According to DFT (PBE), orthorhombic Rh3 Ru1 (space group Imm2) has an average bond length from Rh to its 12 closest atoms of 2.706 Å.

According to DFT (PBE), orthorhombic Co1 Ir1 Rh2 (space group Pmm2) has an average bond length from Rh to its 12 closest atoms of 2.682 Å.